First-principles data

BaCuAs [P213], (001) surface, 9.9 Å thin film by DFT (LDA) => calculated band gap 0.75 eV
MoIr [P4/mmm], (110) surface, 3.9 Å thin film by DFT-r2SCAN => mean distance to the nearest neighbour 2.568 Å, distance between the film's outermost nuclei 1.737 Å, shortest distance between two atoms 2.555 Å
La2Ir3CuP4 [C222] by BEEF-vdW => density of states within about 0.4 eV of the Fermi level 0.446 states/eV per atom
Ga6Al2As7Sb [Pmm2], neutral Al vacancy, 32-atom cell by DFT-HSE06 (remark: doubtful) => calculated widest gap near the Fermi level 0.952 eV, net spin moment of the cell 0.500 μB, largest spin moment on one atom 0.099 μB
TiRuRhZn [P4mm] by DFT-PBEsol => calculated band gap 0.00 eV
TiNi4 [I4/m], (110) surface, 4.0 Å film by WC => work function 4.40 eV
SrPt2Cd4 [P42/mnm], neutral antisite Sr on the Pt sublattice (Sr_{Pt}), relative to the pure elements, supercell of 28 atoms by MS-PBEl (remark: doubtful: it includes the strain energy of another functional's geometry) => defect formation energy 2.16 eV
RbIrPoO6 [P312], (11-20) surface, 5.5 Å thin film by mBEEF (remark: doubtful: it includes the strain energy of another functional's geometry) => surface energy 0.36 J/m²
NiAuSn4 [P21/c], (010) surface, 12.7 Å thin film by DFT-PBEsol => density of states within about 0.2 eV of the Fermi level 0.493 states/eV per atom
Ta4ReWMn2 [Pmm2] by DFT-r2SCAN => density of states within about 0.4 eV of the Fermi level 0.446 states/eV per atom, shear modulus (Hill average) 120.7 GPa, Young's modulus (Hill average) 313.8 GPa, energy of mixing from Ta2WMn and Ta2ReMn in the Pmma structure -0.614 meV/atom, Poisson's ratio (Hill average) 0.300, longitudinal speed of sound in a polycrystal 5.102 km/s
MgYSc2Zn4 [R-3m], (10-10) surface, 4.1 Å film by DFT-HSE06 => work function 3.38 eV
ZnTe [P6422], Nb substituting for Zn, 1 in 12 by DFT-r2SCAN => lattice constant a 4.266 Å, lattice constant c 9.830 Å, mean distance from the doped site to its 4 nearest neighbours 2.907 Å, change in volume per atom 0.165 %
LaPtPdGa2 [P4/nmm] by DFT-PBEsol => energy of formation -0.93 eV per atom
Rh2WO6 [P42/mnm], (001) surface, 4.5 Å thin film by DFT-HSE06 => calculated band gap 1.40 eV
Ag2Cu3F8 [C2/m], (110) surface, 15.3 Å thin film by r2SCAN+rVV10 => net moment 0.23 μB per atom
FeCu3PtPd4 [Fmm2] by DFT-r2SCAN => energy of formation -0.15 eV per atom
MoOCl3 (molybdenum oxytrichloride) [C2] by MS-PBEl => largest spin moment on one atom 0.804 μB
Ti3MoSi4 [Cmc21], (010) surface, 9.9 Å thin film by HISS+SOC => work function 4.27 eV
Mg5La2Y [I4/mmm], (110) surface, 7.7 Å film by DFT-PBEsol => work function 3.39 eV
Au2AgAlTe4 [I-42m], Bi substituting for Au, 1 in 8 by TM => density of states within about 0.4 eV of the Fermi level 0.501 states/eV per atom
Al2PAs [P-4m2], neutral As vacancy, 32-atom cell by DFT-r2SCAN => mean outward shift of the defect site's first shell of neighbours -0.243 Å, largest shift of a host atom 0.340 Å
ordered Cd0.8Zn0.2S0.6Se0.4 [Cm], neutral Se-site vacancy (V_{Se}) (next to 4 Cd), relative to the pure elements, supercell of 30 atoms by DFT-PBEsol => defect formation energy 2.47 eV
Fe5PtPd3Ni [P4mm] by PET-OMat-S (machine-learned potential) (remark: without LO-TO splitting) => top optical phonon 249 cm⁻¹
Ca3MgAg2 [P4/mmm], neutral Mg-site vacancy (V_{Mg}), relative to the pure elements, supercell of 24 atoms by DFT-r2SCAN => defect formation energy 0.76 eV